First-principles data

Task: estimate the r2SCAN result for an O atom (bonded to 3 Ga; 3.62 Å from the defect) at interstitial H (charge +1; as a hydroxyl; nearest metals Ga at 2.3 Å, Zn at 2.4 Å, Zn at 2.7 Å, Zn at 2.7 Å and Ga at 3.2 Å) in amorphous oxide with a metal composition of In:Ga:Zn = 1:3:2 (remark: such values missed their lab check; a learned potential made the glass; the sign means little, as η is near 1).
Answer: C_Q(¹⁷O) -3.48 MHz and EFG tensor asymmetry 0.94

Task: estimate the LAK on r2SCAN geometries result for an O atom (bonded to 2 In and 1 Ga at 1.86 to 2.13 Å) in amorphous oxide with a metal composition of In:Ga:Zn = 4:2:3 (no defects, quench #5) (remark: such values missed their lab check; a learned potential made the glass).
Answer: C_Q(¹⁷O) 4.54 MHz

Q: What does LAK on r2SCAN geometries give for an O atom (neighbours Ga at 1.84 Å (which has 4 O), Ga at 1.89 Å (4 O), In at 2.20 Å (5 O); 2.44 Å from the defect) at an O vacancy (charge +2; the missing O was bonded to 3 Ga; nearest metals Ga at 2.1 Å, Ga at 2.6 Å, Ga at 2.7 Å, Ga at 3.1 Å and Ga at 3.4 Å) in amorphous In-Ga oxide (In:Ga = 1:5) (remark: such values missed their lab check; a learned potential made the glass; includes a lasting rearrangement of the glass)?
A: The C_Q(¹⁷O) is 5.82 MHz and the EFG tensor asymmetry is 0.53.

Task: estimate the LAK on r2SCAN geometries result for an O atom (bonded to 2 Ga and 1 Zn; 2.76 Å from the defect) at interstitial H (charge +1; as a hydroxyl; nearest metals Ga at 2.4 Å, Zn at 2.7 Å, In at 2.7 Å, Ga at 2.8 Å and In at 3.0 Å) in amorphous oxide with a metal composition of In:Ga:Zn = 1:2:1 (remark: such values missed their lab check; a learned potential made the glass).
Answer: C_Q(¹⁷O) 5.54 MHz

Task: estimate the r2SCAN result for an O atom (bonded to 2 Ga and 2 Zn; 2.56 Å from the defect) at interstitial H (charge -1; as H on metal; nearest metals Zn at 1.7 Å, Zn at 1.7 Å, Ga at 2.6 Å, Zn at 2.7 Å and Ga at 3.0 Å) in amorphous In-Ga-Zn oxide (In:Ga:Zn = 1:3:6) (remark: such values missed their lab check; a learned potential made the glass; usually not the lowest form at this charge).
Answer: C_Q(¹⁷O) -2.47 MHz and EFG tensor asymmetry 0.38

Q: What does r2SCAN with semicore states give for an O atom (bonded to 3 In and 1 Ga at 1.98 to 2.54 Å) in amorphous In-Ga oxide (In:Ga = 3:1) (defect-free, quenched sample 1) (remark: such values missed their lab check; a learned potential made the glass)?
A: The C_Q(¹⁷O) is 2.31 MHz.

Q: What does r2SCAN give for an O atom (of a hydroxyl; neighbours Zn at 2.13 Å (which has 5 O), In at 2.21 Å (5 O), In at 2.49 Å (6 O); H at 0.970 Å; 0.97 Å from the defect) at interstitial H (charge +1; as a hydroxyl; nearest metals Zn at 2.4 Å, Zn at 2.5 Å, In at 2.6 Å, In at 2.8 Å and Ga at 3.3 Å) in a-InGaZnO4 (cooling rate 3 K/ps) (remark: such values missed their lab check; a learned potential made the glass)?
A: The C_Q(¹⁷O) is -5.82 MHz and the EFG tensor asymmetry is 0.21.

Q: What does HSE06 on r2SCAN geometries give for an O atom (bonded to 3 In and 1 Zn; 2.54 Å from the defect) at an O vacancy (charge 0; the missing O was bonded to 4 In; nearest metals In at 1.6 Å, In at 2.0 Å, In at 2.2 Å, In at 2.6 Å and Ga at 3.7 Å) in amorphous oxide with a metal composition of In:Ga:Zn = 4:1:1 (remark: such values missed their lab check; a learned potential made the glass; it may ionize in a larger cell)?
A: The C_Q(¹⁷O) is -2.04 MHz.

Q: What does HSE06 on r2SCAN geometries give for an O atom (neighbours Zn at 1.83 Å (which has 3 O), Zn at 1.92 Å (4 O), In at 2.10 Å (4 O); 3.96 Å from the defect) at an O vacancy holding one H (charge -1; as H on metal; the missing O was bonded to 3 In and 1 Zn; nearest metals Zn at 1.9 Å, In at 2.2 Å, In at 2.6 Å, In at 3.1 Å and Zn at 3.7 Å) in amorphous oxide with a metal composition of In:Ga:Zn = 1:1:2 (remark: such values missed their lab check; a learned potential made the glass; metals trap two of the electrons, and in HSE06 such forms are almost never as stable as charge +1; includes a lasting rearrangement of the glass)?
A: The C_Q(¹⁷O) is 4.34 MHz and the EFG tensor asymmetry is 0.21.

Q: What does r2SCAN give for an O atom (bonded to 3 Ga; 2.73 Å from the defect) at an O vacancy holding one H (charge -1; as H on metal; the missing O was bonded to 1 In and 2 Ga; nearest metals Ga at 1.9 Å, Ga at 2.0 Å, In at 2.2 Å, In at 3.1 Å and Ga at 3.2 Å) in amorphous indium gallium oxide with an atomic In:Ga ratio of 1:1 (remark: such values missed their lab check; a learned potential made the glass; it may ionize in a larger cell; metals trap two of the electrons, and in HSE06 such forms are almost never as stable as charge +1)?
A: The C_Q(¹⁷O) is 4.33 MHz and the EFG tensor asymmetry is 0.43.

Task: estimate the r2SCAN with semicore states result for an O atom (bonded to 2 In and 1 Ga at 1.81 to 2.12 Å) in amorphous In-Ga-Zn oxide (In:Ga:Zn = 2:2:1) (defect-free, quenched sample 1) (remark: such values missed their lab check; a learned potential made the glass).
Answer: C_Q(¹⁷O) 6.56 MHz

Task: estimate the LAK on r2SCAN geometries result for an O atom (bonded to 1 In and 3 Ga at 1.92 to 2.52 Å) in amorphous oxide with a metal composition of In:Ga:Zn = 1:4:1 (no defects, quench #1) (remark: such values missed their lab check; a learned potential made the glass).
Answer: C_Q(¹⁷O) 2.15 MHz

Q: What does HSE06 on r2SCAN geometries give for an O atom (bonded to 2 In and 1 Ga; 3.98 Å from the defect) at interstitial H (charge -1; as H on metal; nearest metals Zn at 1.7 Å, In at 1.9 Å, In at 3.0 Å, In at 3.3 Å and Ga at 3.4 Å) in amorphous In-Ga-Zn oxide (In:Ga:Zn = 3:1:1) (remark: such values missed their lab check; a learned potential made the glass; usually not the lowest form at this charge)?
A: The C_Q(¹⁷O) is 5.26 MHz.

Task: estimate the LAK on r2SCAN geometries result for an O atom (bonded to 3 In and 1 Zn; 2.81 Å from the defect) at interstitial H (charge -1; as H on metal; nearest metals In at 1.8 Å, In at 2.1 Å, In at 2.9 Å, In at 2.9 Å and In at 3.2 Å) in amorphous oxide with a metal composition of In:Ga:Zn = 10:1:1 (remark: such values missed their lab check; a learned potential made the glass; usually not the lowest form at this charge).
Answer: C_Q(¹⁷O) 3.02 MHz

Task: estimate the r2SCAN result for an O atom (bonded to 3 Ga; 3.70 Å from the defect) at interstitial H (charge +1; as a hydroxyl; nearest metals Zn at 2.4 Å, In at 2.5 Å, In at 2.7 Å, Ga at 3.0 Å and In at 3.0 Å) in amorphous In-Ga-Zn oxide (In:Ga:Zn = 3:1:2) (remark: such values missed their lab check; a learned potential made the glass).
Answer: C_Q(¹⁷O) 6.14 MHz and EFG tensor asymmetry 0.20

Q: What does r2SCAN give for an O atom (bonded to 4 In; 3.67 Å from the defect) at interstitial H (charge -1; as a hydroxyl; nearest metals Zn at 2.4 Å, Zn at 2.5 Å, In at 2.5 Å, Zn at 2.5 Å and In at 2.9 Å) in amorphous oxide with a metal composition of In:Ga:Zn = 5:1:6 (remark: such values missed their lab check; a learned potential made the glass; metals trap two of the electrons, and in HSE06 such forms are almost never as stable as charge +1; includes a lasting rearrangement of the glass)?
A: The C_Q(¹⁷O) is -1.92 MHz and the EFG tensor asymmetry is 0.51.